First-principles data

calcium zirconium manganese silicide (CaZrMn4Si4) (space group P4/mmm) | r2SCAN | log moment slope with log volume: 0.93 | hydrostatic bulk modulus: 127 GPa